Simulation summary

[DFT-LDA] Si5C4Sn (space group R3m, #160): density of states within about 0.2 eV of the Fermi level = 0.229 states/eV per atom
[DFT-LDA] Sn2SSe2Te (space group P3m1, #156), on the lattice of Mo2SSe2Te: density of states within about 0.2 eV of the Fermi level = 0.507 states/eV per atom
[GGA-PBEsol] HfSi (space group Cmmm, #65): density of states within about 0.2 eV of the Fermi level = 0.405 states/eV per atom
[PW91] Rb4PCl (space group P-6m2, #187): density of states within about 0.2 eV of the Fermi level = 0.056 states/eV per atom
[GGA-PBE] TaMo (space group Cmmm, #65), +0.75% biaxial strain in the (100) plane: density of states within about 0.2 eV of the Fermi level = 0.737 states/eV per atom, mean Fermi velocity = 6.426 10⁵ m/s, energy relative to the unstrained cell = 2.308 meV/atom, mean in-plane stress, positive in tension = 2.820 GPa
[DFT-LDA] siderite (FeCO3) (space group R-3c), -0.8% biaxial strain in the (0001) plane: density of states within about 0.2 eV of the Fermi level = 1.016 states/eV per atom, spin polarisation near the Fermi level = -100 %, largest spin moment on one atom = 3.551 μB; vs observed: unstrained FeCO3 (calcite type, R-3c): ordered moment = 5 μB (for Fe, neutron diffraction)
[GGA-PBE] LuNiC2 (space group Amm2): density of states within about 0.2 eV of the Fermi level = 0.276 states/eV per atom, mean Fermi velocity = 3.922 10⁵ m/s
[rSCAN] ZrWMo2N4 (space group P2/m, #10), at 4.5 GPa: density of states within about 0.2 eV of the Fermi level = 0.440 states/eV per atom
[GGA-PBE] W3Mo (space group P2/m, #10), -1.6% biaxial strain in the (100) plane: density of states within about 0.2 eV of the Fermi level = 0.493 states/eV per atom, mean Fermi velocity = 7.367 10⁵ m/s, energy relative to the unstrained cell = 13.57 meV/atom, mean in-plane stress, positive in tension = -8.624 GPa
[PBE+D3(BJ)] Pt2Te3 (space group R-3m, #166), +1.2% uniaxial strain along [0001]: density of states within about 0.2 eV of the Fermi level = 0.283 states/eV per atom, energy relative to the unstrained cell = 0.707 meV/atom, uniaxial stress, positive in tension = 0.746 GPa
[RPBE] MnFeNi4Pd2 (space group P-4m2, #115): density of states within about 0.2 eV of the Fermi level = 0.694 states/eV per atom, spin polarisation near the Fermi level = -47.80 %, largest spin moment on one atom = 3.640 μB
[revTPSS] NbWMoSi6 (space group Fmm2, #42): density of states within about 0.2 eV of the Fermi level = 0.283 states/eV per atom
[DFT-LDA] PtPbSeTe (space group P4/mmm): density of states within about 0.2 eV of the Fermi level = 0.440 states/eV per atom
[GGA-PBE] Cs2NaCoF6 (space group Fm-3m, #225), -1.5% uniaxial strain along [111], other dimensions held (remark: doubtful: the average over energy may be far from the value at the Fermi level itself, and can even change the other way): density of states within about 0.2 eV of the Fermi level = 0.756 states/eV per atom
[r2SCAN meta-GGA] α-Hf: density of states within about 0.2 eV of the Fermi level = 0.658 states/eV per atom, mean Fermi velocity = 4.650 10⁵ m/s
[r2SCAN meta-GGA] GaB3N2P2 (space group P3m1, #156): density of states within about 0.2 eV of the Fermi level = 0.204 states/eV per atom